Calculated properties

Ge2Sb2SeTe4 (010) [Cm] (slab thickness = 5.9 Å) was studied in HSEsol, where its electron affinity equals 3.76 eV. The (10-10) surface of Sc4PdCu2Ga [R-3m] (4.0 Å film) was studied in hybrid DFT (HSE06), where its average DOS within approximately ±0.2 eV of the Fermi level equals 0.703 states/eV per atom. Within rVV10, a Bi atom occupying a Te lattice site (site 1 of 4) in gold gallium telluride AuGaTe2 [P1] (1 out of 12) is found to have an energy of substitution of 0.40 eV. the lanthanum rhodium germanide LaRh6Ge4 [P-6m2] was studied in PBEsol+DMFT, where its long-time d-shell moment in the paramagnet (maximum over sites) equals 0.057 μ_B and its max. d-shell μ_inst equals 1.197 μ_B. Within DFT (r2SCAN), Y6Rh5Pd intermetallic [Cmmm] is found to have a calculated electronic band gap of 0.00 eV. the silver vanadium titanium sulfide Ag2V2TiS6 [C2/m] was studied in DFT-PBEsol, where its formation energy from the elements equals -0.83 eV atom⁻¹. Within DFT-PBEsol, the (110) surface of Mg3Sc4Ru [P4/mmm] (11.4 Å film) is found to have an electron work function of 3.60 eV. Within DFT (r2SCAN), Zr2Sn intermetallic [I4/mcm] is found to have an average DOS within approximately ±0.2 eV of the Fermi level of 0.411 states/eV per atom. Ti3CoAl8 intermetallic [P2/m] was studied in HISS, where its average DOS within approximately ±0.4 eV of the Fermi level equals 0.302 states/eV per atom. A Ga atom occupying an Al lattice site in lithium cadmium aluminum selenide LiCd2AlSe4 [I-4] (1 out of 5) was studied in vdW-DF (remark: doubtful: it includes the strain energy of another functional's geometry), where its energy of substitution equals 1.02 eV. Within DFT (LDA), an In atom occupying a Sc lattice site in scandium manganese sulfide Sc2MnS4 [I4_1/amd] (1 out of 8) (remark: not the ground state) is found to have a calculated largest gap near EF of 0.335 eV and a calculated ε(lowest unoccupied) − ε(highest occupied) of 0.335 eV. A neutral vacancy on the Ga sublattice in Zr4IrGa intermetallic [I422] (24-atom cell, chemical potentials of the pure elements) was studied in MS-PBEl (remark: doubtful: it includes the strain energy of another functional's geometry), where its formation energy equals 2.77 eV. Within MACE-MPA-0 (machine-learned potential), the lithium lutetium sulfide LiLuS2 [I4_1/amd] is found to have an atomic volume of 19.4 Å³ per atom. the manganese chromium cobalt germanide MnCrCo2Ge2 [C2/m] was studied in DFT (r2SCAN), where its average DOS within approximately ±0.4 eV of the Fermi level equals 0.529 states/eV per atom, its spin polarisation near the Fermi level equals 13.98 %, its highest spin magnetic moment among all atomic sites equals 3.567 μ_B and its ΔH_mix relative to MnCoGe (P63/mmc) and CrCoGe (P63/mmc) equals 0.447 meV/atom. Neutral Pt on the Al site in Sr3Pt4Al4 intermetallic [I-42m] (33-atom cell, chemical potentials of the pure elements) was studied in DFT-PBEsol, where its formation energy equals 0.51 eV. Within SevenNet-l3i5 (machine-learned potential), Ba4Sc2TaSnO12 [I4/mmm] is found to have an atomic volume of 14.6 Å³ per atom. A (010)-oriented surface of lead tin sulfide PbSnS2 [Pmmn] (slab thickness = 5.8 Å) was studied in r2SCAN-L, where its valence band maximum below the vacuum level equals 4.31 eV. A (10-10)-oriented surface of lanthanum palladium gallium germanide La3PdGa3Ge2 [P-62m] (slab thickness = 6.3 Å) was studied in hybrid DFT (HSE06), where its calculated electronic band gap equals 0.00 eV. Ga5As4Sb [I-4m2] was studied in DFT (r2SCAN), where its formation energy from the elements equals -0.39 eV atom⁻¹. K5CoSeO2 [P4/mmm] was studied in EV93, where its highest spin magnetic moment among all atomic sites equals 1.798 μ_B. A (100)-oriented surface of MoAl4 intermetallic [I4/m] (slab thickness = 13.1 Å) was studied in hybrid DFT (HSE06), where its electron work function equals 4.64 eV. Ti2Pd2In intermetallic [P4/mbm] was studied in HISS, where its average DOS within approximately ±0.2 eV of the Fermi level equals 0.367 states/eV per atom. Within WC, a (010)-oriented surface of tungsten molybdenum vanadium oxide W2MoVO8 [Cmmm] (slab thickness = 3.4 Å) is found to have an electron work function of 4.76 eV. Within hybrid DFT (HSE06), the (110) surface of Pd2In [C2/m] (11.1 Å film) (remark: doubtful: it includes the strain energy of another functional's geometry) is found to have a surface formation energy of 1.43 J m⁻². Within WC, MnFe5PdNi3 intermetallic [P4mm] is found to have an average DOS within approximately ±0.4 eV of the Fermi level of 0.911 states/eV per atom, a spin polarisation near the Fermi level of -40.42 % and a highest spin magnetic moment among all atomic sites of 3.005 μ_B. Within hybrid DFT (HSE06), Hf substituting for Ca (11-fold site) in Ca2CuGe2 [C2/m] (1 in 12) is found to have an average DOS within approximately ±0.4 eV of the Fermi level of 0.211 states/eV per atom. Within DFT (r2SCAN), the (110) surface of CaY2Au2CuIn3 [Amm2] (7.1 Å film) is found to have a ⟨dNN⟩ of 2.819 Å, a slab thickness d between the centres of the outermost atoms of 6.370 Å and a separation of the closest pair of atoms of 2.556 Å. Within DFT (r2SCAN), the (10-11) surface of MnFe6Ge6 [P6/mmm] (11.3 Å film) is found to have an average DOS within approximately ±0.2 eV of the Fermi level of 0.469 states/eV per atom, a spin polarisation near the Fermi level of -23.36 % and a highest spin magnetic moment among all atomic sites of 4.039 μ_B. the magnesium bismuth nitride Mg6Bi2N [Fm-3m] was studied in MACE-MPA-0 (machine-learned potential), where its longitudinal sound velocity vl (polycrystalline) equals 3.545 km s⁻¹, its polycrystalline transverse sound velocity equals 1.684 km s⁻¹ and its elastic Debye temperature θD equals 204.9 K. Within hybrid DFT (HSE06), a (100)-oriented surface of IrRh2Zn intermetallic [I-4m2] (slab thickness = 7.6 Å) is found to have a calculated electronic band gap of 0.00 eV. Within DFT-PBEsol, a Bi atom occupying a Se lattice site in cobalt selenide CoSe [R3m] (1 out of 15) is found to have an average DOS within approximately ±0.4 eV of the Fermi level of 0.812 states/eV per atom. Within rev-vdW-DF2, a two-dimensional (2D) nanosheet of iron tantalum telluride FeTaTe3 [P2_1/m] (2-layer) is found to have an electron work function of 4.93 eV.